First-principles data

| formula | case | functional | remark | E<sub>B</sub>(Zn 2p3/2) (adsorbate-free surface E<sub>vac</sub> = 0, calibrated to one experimental line) [eV] |
|---|---|---|---|---|
| hydroxylated (0001) surface of wurtzite ZnO with 5.6 bridging OH groups per nm² | surface Zn atom (bonded to 3 O, and to O of the adsorbate; 1.4 Å below the adsorbate-free surface's top heavy atom; one of 2 alike) beside intact adsorbed Mo(CO)6, adsorbed at a surface density of 0.92 × 10¹⁴ per cm² | r²SCAN ΔSCF on r²SCAN+rVV10 geometries | its lab check passed, but had no case like this; the slab has an unscreened polarization field; the slab's own field lowers the top's lines by roughly 0.2 eV against the substrate's; its calibration, in a metal, may not carry over; a bond of the surface opens | 1024.29 |